At the rVV10 level, ZrW4Se10 [No. 164] shows a formation enthalpy of -0.4 eV per atom.
According to r2SCAN meta-GGA, Li3AsSe4 [No. 215] has a formation enthalpy of -0.8 eV per atom.
According to DFT (PBEsol), La4NiO8 [No. 65] (uniaxial strain ε = +1% along [001]) has an elastic strain energy of 0.524 meV per atom and a uniaxial tensile stress (negative in compression) of 1.345 GPa.
At the DFT (PBEsol) level, MnB4 [Pnnm] (-1.5% uniaxial strain along [001]) shows a lattice parameter a of 4.584 Å, a lattice parameter b of 5.342 Å, a lattice constant c of 2.875 Å, a density ρ of 4.631 g/cc, a mean NN distance of 1.770 Å and a smallest first-neighbour distance of manganese of 2.003 Å. In the lab, unstrained MnB4 (monoclinic) shows a density of 4.45 g/cm³ (theoretical density from lattice).
At the DFT (PBEsol) level, TiCo5Ge4 [No. 123] shows a formation enthalpy of -0.2 eV per atom.
According to r2SCAN+D3(BJ), C14H22CuN4 [No. 2] (at a pressure of 1 GPa) (remark: doubtful) has a harmonic mean of the directional hole effective masses of 6.136 mₑ.
According to DFT-LDA, Ga5As4Sb [No. 166] (remark: doubtful) has an electronic DOS in a window of about ±0.2 eV centered on the Fermi energy of 0.515 states/eV per atom.
At the DFT-LDA level, LiNaAl2Se4 [I-42m] (remark: doubtful: it includes the strain energy of another functional's geometry) shows a formation enthalpy of -1.0 eV per atom.
According to DFT (PBEsol), Pd2Co3Ni2 [No. 160] ((11-20) biaxial strain, ε = -2%) has a lattice parameter a of 2.545 Å, a lattice constant c of 42.45 Å, a density ρ of 10.41 g/cc, a mean NN distance of 2.435 Å, a smallest first-neighbour distance of cobalt of 2.375 Å and a d_max from Co to its first coordination shell of 2.616 Å.
According to BEEF-vdW, Cr2FePt9 [No. 123] has a magnetization M of 0.9 μB/atom.
At the MS1 level, Ir3Si [No. 140] ((001) biaxial strain, ε = +1.5%) shows an electronic DOS in a window of about ±0.2 eV centered on the Fermi energy of 0.573 states/eV per atom, an elastic strain energy of 9.896 meV per atom and a half-trace of the in-plane stress tensor (compression negative) of 7.590 GPa.
According to HSE06+D3, C4H4Br2 [P-1] has a density ρ of 2.304 g/cc, a mean NN distance of 1.241 Å, a lattice parameter a of 4.367 Å, a lattice parameter b of 5.660 Å, a lattice constant c of 12.45 Å and an average distance from the Br site to its first coordination shell of 1.874 Å.